{"compound": "Si–Si bond rupture on H₂O attack in aqueous medium (silicon represented by the cluster SiH₂(SiH₃)–SiH₃)", "system": "competing direct path, no adduct formed, not the lowest path found, 4 extra explicit waters, pure water", "method": "DLPNO-CCSD(T)/CBS//B3LYP-D4 plus ωB97M-V/SMD solvation", "remark": "this method missed its lab check", "Gibbs free energy barrier at 25 °C (largest rise from the reactants or any preceding minimum) [kJ mol⁻¹]": 148.2}
{"compound": "Si-N bond breaking by H2O (H₃PO₄-assisted, aqueous, Si3N4 cluster model SiF₃-NHSi(OH)₃)", "system": "etchant conc. 1 M, 3 added explicit waters, 2nd alternate to the lowest path located, associative type", "method": "r2SCAN-D4/SMD//B3LYP-D4", "remark": "this method missed its lab check; ωB97M-V's Si-N barriers are far below those from measured etch rates", "Gibbs free energy barrier at 25 °C (largest rise from the reactants or any preceding minimum) [kJ mol⁻¹]": 59.1}
{"compound": "aqueous cleavage of the Ge-Si bond of Ge(OH)-Si at a corner of a ten-atom cage cut from silicon and capped with H, as on a (111) face, with Si elsewhere (a cluster model of SiGe) by OH⁻", "system": "3 additional explicit water molecules, 1 M etchant, associative pathway, not the lowest path found", "method": "r2SCAN-D4/SMD//B3LYP-D4", "remark": "this method missed its lab check; ωB97M-V's barriers for Ge and SiGe are far above those from measured etch rates", "Gibbs free energy barrier at 25 °C (largest rise from the reactants or any preceding minimum) [kJ mol⁻¹]": 86.5}
{"compound": "water attack on the SiN_x model cluster SiF₃-NHSiH₃ in the aqueous phase with rupture of the Si–N bond", "system": "microsolvated with 1 extra H2O, in neat H2O, associative (via adduct)", "method": "DLPNO-CCSD(T)/CBS//B3LYP-D4 plus ωB97M-V/SMD solvation", "remark": "this method missed its lab check; ωB97M-V's Si-N barriers are far below those from measured etch rates", "Gibbs free energy barrier at 25 °C (largest rise from the reactants or any preceding minimum) [kJ mol⁻¹]": 69.8, "lg(k/s⁻¹) per bond from Eyring theory in pure H2O at 25 °C": 0.6}
{"compound": "aqueous cleavage of the Ge-Ge bond of Ge(OGeH3)(GeH3)2-GeH3 (a cluster model of germanium under its native oxide) by water", "system": "competing direct path, no adduct formed, not the lowest path found, 3 extra explicit waters, pure water", "method": "ωB97M-V/SMD//B3LYP-D4", "remark": "this method missed its lab check; ωB97M-V's barriers for Ge and SiGe are far above those from measured etch rates", "Gibbs free energy barrier at 25 °C (largest rise from the reactants or any preceding minimum) [kJ mol⁻¹]": 145.0}
{"compound": "scission of the Si-N bond of Si(NH₂)₃-NH₂ (a Si3N4 model cluster) by HF₂⁻ in aqueous solution", "system": "explicit solvation +1 H₂O, etchant 1 mol·L⁻¹, associative alternative to the lowest path located", "method": "r2SCAN-D4/SMD//B3LYP-D4", "remark": "this method missed its lab check; with so few waters the barrier may be far off; ωB97M-V's Si-N barriers are far below those from measured etch rates", "Gibbs free energy barrier at 25 °C (largest rise from the reactants or any preceding minimum) [kJ mol⁻¹]": 52.9}
{"compound": "aqueous hydrolysis of the Si-O bond of SiF₂-O in the ring SiF₂O(SiH₂O) (a cluster model of strained SiO₂), assisted by H₃PO₄", "system": "1 M etchant, 3 more waters treated explicitly, associative channel", "method": "ωB97M-V/SMD//B3LYP-D4", "remark": "this method missed its lab check; rough, as its top isn't a saddle", "Gibbs free energy barrier at 25 °C (largest rise from the reactants or any preceding minimum) [kJ mol⁻¹]": 29.7, "log₁₀(k_TST/s⁻¹) per bond (25 °C, [etchant] = 1 M)": 7.6}
{"compound": "titanium silicate model compound Si(OH)₃-OTi(OH)₃ undergoing Si–O cleavage by HF combined with H₃O⁺ in aqueous medium", "system": "explicit solvation by 3 extra waters, 1 molar etchant in preassociated form, associative channel", "method": "ωB97M-V/SMD//B3LYP-D4", "remark": "this method missed its lab check; the metal has fewer neighbors than in many solids, so may react far more easily than its film; the metal may hold too few waters; forms with a further bridge, which can be much lower, were left out", "Gibbs free energy barrier at 25 °C (largest rise from the reactants or any preceding minimum) [kJ mol⁻¹]": 29.8, "decadic logarithm of the Eyring–Polanyi rate per bond in s⁻¹ at 25 °C with the pre-formed etchant complex at 1 mol dm⁻³": 7.6}